Simulation summary

1. GaN, silver incorporated on the gallium sublattice (Ag$_{\mathrm{Ga}}$), charge 0, spin 1, about Cs symmetry, nucleus: N with 3 Ga at 1.93 to 1.95 Å and 1 Ag at 2.18 Å, with the most spin, mean of 2 alike: DD-PBE0 on HSE06 geometries isotropic ¹⁴N hyperfine coupling a 13.6 MHz, axial ¹⁴N hyperfine coupling b (A∥ = a + 2b) 10.9 MHz, quadrupole coupling eQVzz/h of ¹⁴N 2.58 MHz, net spin on the atom (in its Voronoi cell) 0.457 electrons
2. AlN, tungsten incorporated on the aluminum sublattice (W$_{\mathrm{Al}}$), charge +1, spin 1, about C3v symmetry, nucleus: N with 4 Al at 1.86 to 1.90 Å, 4.23 Å from the atom with the most spin, mean of 6 alike: r2SCAN on HSE06 geometries (remark: in a test radical the isotropic part was over 25% off the all-electron value) isotropic ¹⁴N hyperfine coupling a 0.58 MHz, axial ¹⁴N hyperfine coupling b (A∥ = a + 2b) 0.11 MHz